First-principles data

* ScAsO4 (space group Cmmm, No. 65): r2SCAN meta-GGA formation energy -2.33 eV/atom
* Pt4SeS3 (space group I-42m, No. 121): r2SCAN meta-GGA formation energy -0.49 eV/atom
* In4AuSb5 (space group Imm2): r2SCAN+D3(BJ) (remark: doubtful: it includes the strain energy of another functional's geometry) formation energy -0.09 eV/atom
* BaAuGaSn2 (space group I4mm): PET-OMat-S (machine-learned potential) formation energy -0.56 eV/atom
* CaHg2 (space group Imma, No. 74): SG4 formation energy -0.52 eV/atom [lab value: CaHg2 (phase not stated): formation enthalpy -169 kJ/mol, or -0.584 eV/atom (298 K, Knudsen effusion mass spectrometry)]
* Ge5Sb3 (space group Pm-3m, No. 221): MACE-MPA-0 (machine-learned potential) formation energy 0.18 eV/atom
* BGe2P (space group I-42d, No. 122): MS-PBEl formation energy -0.01 eV/atom
* LaFeMnSi2 (space group I-4m2, No. 119): r2SCAN meta-GGA (remark: doubtful) formation energy -0.54 eV/atom
* Na6Al2As3P (space group Cm, No. 8): GGA-PBEsol formation energy -0.50 eV/atom
* RbLi2As (space group R-3m, No. 166): r2SCAN meta-GGA formation energy -0.72 eV/atom
* Pd8Au2AlIn (space group P-1): GGA-PBEsol formation energy -0.38 eV/atom
* IrTeCl (space group P3m1, No. 156): PET-MAD-S 1.6+D3(BJ) (machine-learned potential) formation energy -0.44 eV/atom
* Rb2YH5 (space group I4mm, No. 107): GGA-PBEsol formation energy -0.12 eV/atom
* InSbS3 (space group Cmc21): r2SCAN+D3(BJ) formation energy -0.56 eV/atom
* CuHg2AlSe2S2 (space group Fmm2, No. 42): HSE06 hybrid DFT formation energy -0.56 eV/atom
* elpasolite Cs2KAlF6 (space group Fm-3m, No. 225): MS2 (remark: doubtful: it includes the strain energy of another functional's geometry) formation energy -3.13 eV/atom
* ZnIn2S2Se2 (space group P1, No. 1): rSCAN (remark: doubtful: it includes the strain energy of another functional's geometry) formation energy -0.79 eV/atom
* Ag2HSeI (space group P21/m): r2SCAN+D3(BJ) (remark: doubtful: it includes the strain energy of another functional's geometry) formation energy -0.20 eV/atom
* YAlPAs (space group P3m1, No. 156): r2SCAN+rVV10+SOC (remark: doubtful: it includes the strain energy of another functional's geometry) formation energy -0.82 eV/atom
* Y6C3SeS2 (space group C2/m): HSE06 hybrid DFT formation energy -1.46 eV/atom
* NbGa (space group Cmcm, No. 63): MACE-MPA-0 (machine-learned potential) formation energy -0.31 eV/atom
* TaV5W2 (space group I4/mmm, No. 139): PET-MAD-S 1.6 (machine-learned potential) formation energy -0.07 eV/atom
* Sr2Fe2OS2F2 (space group I4/mmm, No. 139): TM (remark: doubtful: it includes the strain energy of another functional's geometry) formation energy -2.18 eV/atom
* Ni2Ta4S11O (space group Cm): GGA-PBEsol formation energy -0.85 eV/atom